r2SCAN run on Y3BiS6 (P21/m) finished: mean atomic volume = 24.0 Å3/atom
r2SCAN+rVV10 run on Zn3TeSe2 (Imm2) finished: mean atomic volume = 24.2 Å3/atom
r2SCAN run on ScTaN2 (scandium tantalum nitride) (R-3m, rhombohedral), no spin finished: mean atomic volume = 10.8 Å3/atom
r2SCAN+rVV10 run on Sr2Pt2Si (strontium platinum silicide) (C2/c, monoclinic) finished: mean atomic volume = 22.7 Å3/atom
HSE06 run on TiW2O8 (titanium tungsten oxide) (P2/c, monoclinic) finished: mean atomic volume = 11.7 Å3/atom
r2SCAN+rVV10 run on sodium thioarsenate (I-43m, cubic), no spin finished: mean atomic volume = 21.3 Å3/atom
r2SCAN run on Ta2MnOs (Fm-3m) finished: mean atomic volume = 15.2 Å3/atom
r2SCAN+rVV10 run on Zr6N (P-31m) finished: mean atomic volume = 20.5 Å3/atom